First-principles data

In-Ga-O in the amorphous phase (In:Ga at. ratio 1:5), O atom (bonded to 3 Ga; to 2 Ga without the defect; 3.54 Å from the defect) at an O vacancy holding one H (charge +1; as H on metal; the missing O was bonded to 3 Ga; nearest metals Ga at 1.9 Å, Ga at 2.1 Å, Ga at 2.4 Å, Ga at 3.4 Å and Ga at 3.6 Å) by HSE06 on r2SCAN geometries (remark: such values missed their lab check; a learned potential made the glass; includes a lasting rearrangement of the glass; the sign means little, as η is near 1) → NQCC C_Q for ¹⁷O -6.17 MHz
amorphous In-Ga-Zn oxide (In:Ga:Zn = 1:4:1), O atom (bonded to 1 In and 3 Ga at 1.92 to 2.20 Å), defect-free, quenched sample 7 by LAK on r2SCAN geometries (remark: such values missed their lab check; a learned potential made the glass) → NQCC C_Q for ¹⁷O 2.27 MHz
amorphous In-Ga oxide (In:Ga = 2:1), O atom (bonded to 1 In and 2 Ga at 1.84 to 2.20 Å), defect-free, quenched sample 6 by LAK on r2SCAN geometries (remark: such values missed their lab check; a learned potential made the glass) → NQCC C_Q for ¹⁷O 5.25 MHz
In-Ga-O in the amorphous phase (In:Ga at. ratio 1:2), O atom (neighbours Ga at 1.83 Å (which has 4 O), Ga at 1.85 Å (4 O), In at 2.53 Å (6 O); 2.79 Å from the defect) at an O vacancy (charge +2; the missing O was bonded to 1 In and 3 Ga; nearest metals Ga at 1.8 Å, Ga at 2.3 Å, In at 2.8 Å, Ga at 3.2 Å and Ga at 3.5 Å) by LAK on r2SCAN geometries (remark: such values missed their lab check; a learned potential made the glass) → NQCC C_Q for ¹⁷O 4.65 MHz, asymmetry parameter η of the electric field gradient tensor 0.37
Ga-Zn-O in the amorphous phase (Ga:Zn at. ratio 2:1), O atom (bonded to 3 Ga; 3.56 Å from the defect) at an O vacancy (charge +2; the missing O was bonded to 2 Ga and 1 Zn; nearest metals Zn at 1.9 Å, Ga at 1.9 Å, Ga at 3.0 Å, Zn at 3.3 Å and Ga at 3.5 Å) by HSE06 on r2SCAN geometries (remark: such values missed their lab check; a learned potential made the glass) → NQCC C_Q for ¹⁷O 5.68 MHz